aqueous cleavage of the Ti-O bond of Ti(OH)3-OSi(OH)3 (a cluster model of a silicate of Ti) by water, 3 extra explicit H2O, pure water, hydrolysis reaction / LC-ωPBE-D3(BJ)/SMD//B3LYP-D4 (remark: this method missed its lab check; includes the metal's uptake of water; the metal may hold too few waters; forms with a further bridge, which can be much lower, were left out) / free energy of the pre-reaction complex with respect to the isolated reactants at 25 °C 3.8 kJ mol⁻¹ / activation free energy ΔG‡ for breaking the Ti-O bond at 25 °C (referenced to infinitely separated reactants) 32.6 kJ mol⁻¹ / relative free energy of the product complex (PC) at 25 °C, with the sum of the isolated reactants set to zero 21.8 kJ mol⁻¹
OH⁻ attack in aqueous solution that breaks the Si–Si bond of SiHF-Si on a (100)-type edge of a ten-atom silicon cage passivated with hydrogen, microsolvated by 3 extra waters, 1 mol/L etchant, associative route / ωB97M-V/SMD//B3LYP-D4 (remark: this method missed its lab check) / free energy of the pre-reaction complex with respect to the isolated reactants at 25 °C 37.5 kJ mol⁻¹ / G(first intermediate, adduct) − G(separated reactants) at 25 °C -28.4 kJ mol⁻¹ / ΔG of the second intermediate vs. separated reactants (bond broken, new group bound to the center, 25 °C) -27.9 kJ mol⁻¹ / ΔG(TS3, H transfer) vs. separated reactants at 25 °C -12.8 kJ mol⁻¹ / relative free energy of the product complex (PC) at 25 °C, with the sum of the isolated reactants set to zero -100.6 kJ mol⁻¹
aqueous cleavage of the Si-H bond of Si(OSiH3)(SiH3)2-H (a cluster model of silicon's native oxide) by water, pure water, 3 explicit water molecules added, via the associative pathway / ωB97M-V/SMD//B3LYP-D4 (remark: this method missed its lab check) / free energy of the pre-reaction complex with respect to the isolated reactants at 25 °C 24.1 kJ mol⁻¹ / ΔG(INT) vs. separated reactants (adduct, 25 °C) 92.8 kJ mol⁻¹ / free energy of the Si–H cleavage/H-transfer transition state TS2 at 25 °C relative to the reactants at infinite separation 93.9 kJ mol⁻¹ / relative free energy of the product complex (PC) at 25 °C, with the sum of the isolated reactants set to zero -59.5 kJ mol⁻¹
the aqueous cleavage of the Si-N bond of Si(NH2)3-N(SiH3)2 (a cluster model of silicon nitride) by water (helped by NH4⁺), 3 further explicit waters, etchant at 1 mol/L, associative path / ωB97M-V/SMD//B3LYP-D4 (remark: this method missed its lab check) / free energy of the pre-reaction complex with respect to the isolated reactants at 25 °C 19.5 kJ mol⁻¹ / ΔG at 25 °C from the separated reactants to the first transition state (Si–O bond formation with hydrogen transfer) 44.6 kJ mol⁻¹ / G(first intermediate, adduct) − G(separated reactants) at 25 °C -1.2 kJ mol⁻¹ / ΔG‡(TS2, H transfer) measured from the separated reactants at 25 °C 7.2 kJ mol⁻¹ / free energy of intermediate 2 (an adduct) with respect to the isolated reactants at 25 °C -26.6 kJ mol⁻¹ / G_rel of the 3rd TS (Si-O bond-forming step, T = 25 °C, zero at separated reactants) 17.8 kJ mol⁻¹
aqueous cleavage of the Si-H bond of Si(OSiH3)2(SiH3)-H (a cluster model of silicon's native oxide) by water, pure water, 3 explicit water molecules added, via the associative pathway / ωB97M-V/C-PCM//B3LYP-D4 (remark: this method missed its lab check) / free energy of the pre-reaction complex with respect to the isolated reactants at 25 °C 34.3 kJ mol⁻¹ / free energy of TS1 with respect to the isolated reactants at 25 °C (Si–O formation with 2 H transfers) 94.9 kJ mol⁻¹ / ΔG(INT) vs. separated reactants (adduct, 25 °C) 85.9 kJ mol⁻¹ / free energy of the second transition state (Si–H bond breaking with 2 hydrogen transfers) with respect to the isolated reactants at 25 °C 105.2 kJ mol⁻¹ / relative free energy of the product complex (PC) at 25 °C, with the sum of the isolated reactants set to zero -73.2 kJ mol⁻¹
aqueous cleavage of the As-O bond of As(OH)2-OAs(OH)2 (a cluster model of the native oxide of a III-V compound of As) by H2O2 (keeping its O-O bond), microsolvated by 3 additional H2O, c(etchant) = 1 mol/L, direct path without an adduct / PBE0-D3(BJ)/SMD//B3LYP-D4 (remark: this method missed its lab check) / free energy of the pre-reaction complex with respect to the isolated reactants at 25 °C 12.1 kJ mol⁻¹ / Gibbs energy of the transition state relative to the separated reactants (As-O forms, As-O breaks and H transfer, 25 °C) 79.5 kJ/mol / relative free energy of the product complex (PC) at 25 °C, with the sum of the isolated reactants set to zero 21.5 kJ mol⁻¹
OH⁻-induced splitting of GeF3-SnH3 (GeSn model cluster) at its Ge–Sn bond under aqueous conditions, microsolvated by 3 extra waters, 1 mol/L etchant, associative route / PBE0-D3(BJ)/SMD//B3LYP-D4 (remark: this method missed its lab check) / free energy of the pre-reaction complex with respect to the isolated reactants at 25 °C 36.2 kJ mol⁻¹ / G(first intermediate, adduct) − G(separated reactants) at 25 °C -46.9 kJ mol⁻¹ / Gibbs energy of the second transition state relative to the separated reactants (Ge-O forms and Ge-Sn breaks, 25 °C) 53.4 kJ/mol / ΔG of the second intermediate vs. separated reactants (bond broken, new group bound to the center, 25 °C) 37.8 kJ mol⁻¹ / ΔG(TS3, H transfer) vs. separated reactants at 25 °C 41.3 kJ mol⁻¹ / INT3 free energy at 25 °C referenced to infinitely separated reactants (after bond scission, with a new group on the reaction center) 41.2 kJ mol⁻¹
aqueous cleavage of the Sn-O bond of Sn(OH)3-OIn(OH)2(H2O) (a cluster model of an oxide of In, Ga, Zn or Sn, such as IGZO or ITO) by acid hydrolysis with H3O⁺, 3 further explicit waters, etchant at 1 mol/L / ωB97M-V/C-PCM//B3LYP-D4 (remark: this method missed its lab check; includes the metal's uptake of water; the metal may hold too few waters; forms with a further bridge, which can be much lower, were left out) / free energy of the pre-reaction complex with respect to the isolated reactants at 25 °C -120.7 kJ mol⁻¹ / relative free energy of the product complex (PC) at 25 °C, with the sum of the isolated reactants set to zero -64.4 kJ mol⁻¹
aqueous cleavage of the Si-F bond of Si(OSiH3)3-F (a cluster model of fluorinated SiO2) by water (helped by F⁻), microsolvated by 3 extra waters, 1 mol/L etchant, associative route / LC-ωPBE-D3(BJ)/SMD//B3LYP-D4 (remark: this method missed its lab check) / free energy of the pre-reaction complex with respect to the isolated reactants at 25 °C 23.8 kJ mol⁻¹ / G(TS1) − G(separated reactants) for Si–O formation at 25 °C 54.8 kJ mol⁻¹ / G(first intermediate, adduct) − G(separated reactants) at 25 °C 37.8 kJ mol⁻¹ / Gibbs free energy of TS2 (2 H transfers) relative to the separated reactants at 25 °C 47.6 kJ mol⁻¹ / free energy of intermediate 2 (an adduct) with respect to the isolated reactants at 25 °C 38.9 kJ mol⁻¹ / G_rel of the 3rd TS (Si-F bond-breaking step, T = 25 °C, zero at isolated reactants) 57.4 kJ mol⁻¹
aqueous cleavage of the In-O bond of In(OH)2(H2O)-OZn(OH)(H2O)2 (a cluster model of an oxide of In, Ga, Zn or Sn, such as IGZO or ITO) by F⁻, 3 extra explicit H2O, [etchant] = 1 M, incoming ligand coordinates to the metal first / ωB97M-V/SMD//B3LYP-D4 (remark: this method missed its lab check; includes the metal's uptake of water; the metal may hold too few waters; forms with a further bridge, which can be much lower, were left out) / free energy of the pre-reaction complex with respect to the isolated reactants at 25 °C 0.6 kJ mol⁻¹ / G(TS1) − G(separated reactants) for In–F formation at 25 °C 25.5 kJ mol⁻¹ / G_rel of the intermediate after coordination of a new non-water ligand to the metal and before bond cleavage (25 °C, reference: separated reactants) -4.5 kJ mol⁻¹ / G(TS2) − G(separated reactants) for the In–O bond-breaking step at 25 °C 33.3 kJ mol⁻¹ / relative free energy of the product complex (PC) at 25 °C, with the sum of the isolated reactants set to zero 5.9 kJ mol⁻¹
the aqueous cleavage of the Ga-As bond of GaCl2(H2O)-AsH2 (a cluster model of GaAs) by H3PO4, 3 further explicit waters, etchant at 1 mol/L, a path on which the metal first binds the new group / PBE0-D3(BJ)/SMD//B3LYP-D4 (remark: this method missed its lab check; includes the metal's uptake of water; the metal may hold too few waters) / free energy of the pre-reaction complex with respect to the isolated reactants at 25 °C 0.8 kJ mol⁻¹ / G(TS1) − G(separated reactants) for Ga–O formation at 25 °C 39.2 kJ mol⁻¹ / ΔG of the first intermediate (bond unbroken, new non-aqua ligand on the metal) vs. separated reactants at 25 °C -27.1 kJ mol⁻¹ / Gibbs free energy of TS2 (2 H transfers) relative to the separated reactants at 25 °C 25.8 kJ mol⁻¹ / relative free energy of the bond-intact second intermediate bearing a new non-aqua ligand on the metal (25 °C, sum of isolated reactants set to zero) -2.1 kJ mol⁻¹ / G_rel of the 3rd TS (Ga-As bond-breaking step, T = 25 °C, zero at isolated reactants) 11.6 kJ mol⁻¹
silicon nitride Si-N scission by OH⁻ with N(CH3)4⁺ (aqueous, cluster model SiF3-NHSiH3), explicit solvation by 3 extra waters, 1 molar etchant in preassociated form, associative channel / r2SCAN-D4/SMD//B3LYP-D4 (remark: this method missed its lab check) / free energy of the pre-reaction complex with respect to the isolated reactants at 25 °C 1.7 kJ mol⁻¹ / ΔG at 25 °C from the separated reactants to the first transition state (Si–O bond formation with hydrogen transfer) 14.9 kJ mol⁻¹ / G(first intermediate, adduct) − G(separated reactants) at 25 °C -75.3 kJ mol⁻¹ / ΔG‡(TS2, H transfer) measured from the separated reactants at 25 °C -27.8 kJ mol⁻¹ / free energy of intermediate 2 (an adduct) with respect to the isolated reactants at 25 °C -30.1 kJ mol⁻¹ / free energy of adduct intermediate IM3 with respect to the isolated reactants at 25 °C -39.6 kJ mol⁻¹
rupture of the Si–N bond of Si(NHSiH3)2(OH)-NHSiH3 (a model cluster for silicon nitride) by a water molecule with the aid of the F⁻ anion in aqueous solution, microsolvated by 3 extra waters, 1 mol/L etchant, associative route / ωB97M-V/SMD//B3LYP-D4 (remark: this method missed its lab check) / free energy of the pre-reaction complex with respect to the isolated reactants at 25 °C 14.6 kJ mol⁻¹ / ΔG at 25 °C from the separated reactants to the first transition state (Si–O bond formation with hydrogen transfer) 87.9 kJ mol⁻¹ / G(first intermediate, adduct) − G(separated reactants) at 25 °C 74.9 kJ mol⁻¹ / Gibbs free energy of TS2 (2 H transfers) relative to the separated reactants at 25 °C 90.1 kJ mol⁻¹ / free energy of intermediate 2 (an adduct) with respect to the isolated reactants at 25 °C 43.6 kJ mol⁻¹ / G_rel of the 3rd TS (Si-N bond-breaking step, T = 25 °C, zero at isolated reactants) 43.6 kJ mol⁻¹
Si–Si cleavage step in silicon wet etching by aqueous HF2⁻ with NH4⁺ (cluster model Si(SiH3)2(OH)-SiH3), explicit solvation by 3 extra waters, 1 molar etchant in preassociated form, associative channel / r2SCAN-D4/SMD//B3LYP-D4 (remark: this method missed its lab check) / free energy of the pre-reaction complex with respect to the isolated reactants at 25 °C 21.3 kJ mol⁻¹ / G(TS1) − G(separated reactants) for Si–F formation at 25 °C 63.0 kJ mol⁻¹ / ΔG(INT) vs. separated reactants (adduct, 25 °C) 39.4 kJ mol⁻¹ / TS2 free energy referenced to the infinitely separated reactants (Si–Si bond rupture and H transfer, 25 °C) 91.1 kJ mol⁻¹ / relative free energy of the product complex (PC) at 25 °C, with the sum of the isolated reactants set to zero -66.6 kJ mol⁻¹
the aqueous cleavage of the Si-N bond of Si(OH)3-NHSi(OH)3 (a cluster model of silicon nitride) by H3PO4, 3 further explicit waters, etchant at 1 mol/L, associative path / ωB97M-V/SMD//B3LYP-D4 (remark: this method missed its lab check) / free energy of the pre-reaction complex with respect to the isolated reactants at 25 °C 20.5 kJ mol⁻¹ / G(TS1) − G(separated reactants) for Si–O formation at 25 °C 33.4 kJ mol⁻¹ / ΔG(INT) vs. separated reactants (adduct, 25 °C) 16.1 kJ mol⁻¹ / G(TS2) − G(separated reactants) for the Si–N bond-breaking step at 25 °C 34.2 kJ mol⁻¹ / relative free energy of the product complex (PC) at 25 °C, with the sum of the isolated reactants set to zero -48.8 kJ mol⁻¹
splitting of the silicon–hydrogen bond of Si(GeH3)(OH)2–H (a cluster mimicking SiGe) by the HF2⁻ anion in water, microsolvated by 3 extra waters, 1 mol/L etchant, associative route / ωB97M-V/SMD//B3LYP-D4 (remark: this method missed its lab check) / free energy of the pre-reaction complex with respect to the isolated reactants at 25 °C 11.3 kJ mol⁻¹ / free energy of TS1 with respect to the isolated reactants at 25 °C (Si–F formation with 2 H transfers) 52.6 kJ mol⁻¹ / ΔG(INT) vs. separated reactants (adduct, 25 °C) 23.0 kJ mol⁻¹ / free energy of the Si–H cleavage/H-transfer transition state TS2 at 25 °C relative to the reactants at infinite separation 54.2 kJ mol⁻¹ / relative free energy of the product complex (PC) at 25 °C, with the sum of the isolated reactants set to zero -85.3 kJ mol⁻¹